compound	case	method	remark	Ti 2p3/2 binding energy (referenced to the Fermi level, calibrated to one measured line) [eV]
TiN(111), with a full layer of O in the places of the next N, and H on one O in three	surface Ti atom (bonded to 3 O, and to O and N of the adsorbate; 0.8 Å above the adsorbate-free surface's top heavy atom) beside intact adsorbed NO, coverage 1.08 per nm²	RPBE ΔSCF on r2SCAN+rVV10 geometries	its lab check passed, but had no case like this; an idealized termination; its calibration, in a metal, may not carry over; a bond of the surface opens	455.93